Calculated properties

We ran r²SCAN with HSE06 band edges on a vacant Cu site (Va_Cu) in CuHfInS4 in Imma and found that its (1-/0) level relative to the valence band maximum is 0.02 eV and its (1-/0) level's depth below the conduction band minimum is 1.28 eV. When a C–Zn defect pair (C_N–Zn_Al) in wurtzite AlN is calculated with DFT-HSE06, the (1-/0) level relative to the valence band maximum is 1.47 eV, the (1-/0) level's depth below the conduction band minimum is 4.13 eV, the (2-/1-) level relative to the valence band maximum is 2.94 eV and the (2-/1-) level's depth below the conduction band minimum is 2.66 eV. When C6H5O3PSn in Cc is calculated with DFT-HSE06, the calculated monolayer energy gap is 4.69 eV. When a self-trapped hole in BiO(IO3) in Pca21 is calculated with r²SCAN+rVV10, the polaron stabilization energy is 0.35 eV, the energy level above the valence band maximum is 0.95 eV, the strain energy of the distorted lattice is 0.60 eV and the hopping energy barrier E_hop is 0.08 eV. When a Li dopant on a Sr site (Li_Sr) in orthorhombic O3SrZr in Pnma is calculated with r²SCAN with HSE06 band edges, the FWHM at 300 K of the luminescence from electron capture by a centre of charge 0 is 0.67 eV. When an Y–F defect pair (Y_Hf–F_i) in monoclinic HfO2 in P21/c is calculated with DFT-HSE06 (remark: Y_Hf–F_i(0) can rearrange into a lower defect; the host may rearrange around Y_Hf–F_i(0); the host may rearrange around Y_Hf–F_i(-1); Y_Hf–F_i can rearrange into a lower defect), the (1-/0) level relative to the valence band maximum is 0.78 eV and the (1-/0) level's depth below the conduction band minimum is 4.91 eV. When Nd on Hf's site in HfSiO4 in I41/amd is calculated with r²SCAN with HSE06 band edges (remark: further charges may be stable), the zero-phonon line (ZPL) for electron capture at q = 0 is 6.42 eV, the reorganization energy for electron capture by the q = 0 defect is 1.06 eV, the average phonon energy ⟨ħω⟩ for electron trapping at a defect of charge 0 is 74 meV, the lower bound on the Huang–Rhys factor S for electron capture in charge state 0 is 14.3, the configuration-coordinate crossing-point barrier for electron capture by the 0 charge state is 6.80 eV and the peak photon energy emitted if electron capture by the 0 charge state is radiative is 5.36 eV. When AlAuPt2 (101) in P4/mmm (Pt-terminated, with Al beneath) is calculated with DFT-r2SCAN, the electron work function is 4.70 eV. We ran DFT-r2SCAN on stannite-type Cu2GeHgS4 and found that its closest Ge–S contact distance is 2.25 Å, its closest Cu–S contact distance is 2.30 Å and its closest Hg–S contact distance is 2.57 Å. When a vacant C site (Va_C) in C15H15NO8 in P-1 (2i site at (0.33, 0.38, 0.08), in equilibrium with the host's decomposition products) is calculated with r²SCAN+rVV10 with HSE06 band edges, the defect formation energy E^f for a mid-gap Fermi level is 0.23 eV. When a neutral V vacancy in sulvanite-type Cu3VTe4 in P-43m (V-rich) is calculated with r²SCAN+rVV10, the defect formation energy (no ionic relaxation) is 3.64 eV and the change in total magnetic moment is 1.1 μB. We ran r²SCAN+rVV10 on Mg3Hg2Se5 in I-4m2 and found that its formation energy from the elements is -0.95 eV atom⁻¹. When a Ga dopant on a Ge site (Ga_Ge) in AlCuGeS4 in I-4 is calculated with r²SCAN with HSE06 band edges (remark: further charges may be stable), the FWHM at 300 K of the luminescence from electron capture by a centre of charge 0 is 0.25 eV. When Mg on Cu's site in Cu4Zr7S16 in R3m (site 3a at 0 0 0.29) is calculated with DFT-HSE06, the (0/1+) level relative to the valence band maximum is 1.09 eV and the (0/1+) level's depth below the conduction band minimum is 0.00 eV. When O6ScY3 (111) in Ia-3 (terminated by 3 O, with 3 O and 3 O beneath) is calculated with DFT-r2SCAN, the E − E_VBM of occupied surface states is 0.45 eV, the onset of empty surface states below the bulk CB edge is 0.18 eV and the average surface stress (fxx + fyy)/2 (positive in tension) is 0.7 N/m. When AlPS4 (001) in P-42c (terminated by 2 S, with AlP beneath, from the bulk band edges) is calculated with r²SCAN+rVV10, the valence band maximum below the vacuum level is 6.43 eV.